Computed values

a regular Si-O bond near the interface of amorphous Al2O3 on amorphous SiO2 (0.4 Å into the amorphous Al2O3 from interface 1, total charge 0, reaction: Si-O + H2O → Si-OH + H-O) was studied in DFT-HSE06 (remark: one path at one site in one model; not checked against measurements), where its ΔETS vs. neutral site + H₂O(g) equals 2.03 eV and its final-state energy relative to the isolated neutral site and gas-phase H₂O equals 0.13 eV.